Computed values

When NaPO3NH3 [P63] is calculated with DFT-r2SCAN, the electron DOS effective mass is 0.51 m0, the effective DOS N_c (T = 300 K) is 9.1e+18 per cm³, the energy separation to the next conduction band is 2.73 eV, the effective mass of a hole (m*_h) is 16 m0, the hole DOS effective mass is 13 m0 and the N_v at 300 K is 1.2e+21 per cm³.